Simulation summary

Within DD-PBE0 on HSE06 geometries, a Zr–Zr defect pair (Zr_Al–Zr_Al) in wurtzite AlN (space group P63mc, hexagonal) (charge -1, spin 1/2, about Cs symmetry, nucleus: Al with 4 N at 1.83 to 1.90 Å, 3.25 Å from the atom with the most spin, mean of 2 alike) is found to have a ²⁷Al C_Q of -3.35 MHz and a net unpaired spin inside the atomic Voronoi polyhedron of 0.005 electrons.
Within DFT (r2SCAN), AlAs (space group F-43m, cubic) (under (111)[-1-12] shear, all other stress components relaxed) is found to have a volume strain ε_V under 21% applied shear strain of -0.7 %, a volume strain ε_V under 24.5% applied shear strain of -0.9 % and a volume strain ε_V under 28% applied shear strain of -1.1 %.
Within r2SCAN (VASP), gallium on a gold site at a coherent twin boundary (CTB) on (111) in Au (space group Fm-3m, cubic) (remark: this method missed its lab check) is found to have a change in fault energy per 1% of sites, estimated for a dilute random solid solution of -1.3 mJ/m².
Within DFT (PBEsol), a 6-atom Zn cluster on Ir(111) (unreacted with the surface) (remark: the same calculation in r2SCAN+rVV10 missed its lab check) is found to have an energy difference between heaped or upright and flat-lying structures (former minus latter) of 0.87 eV.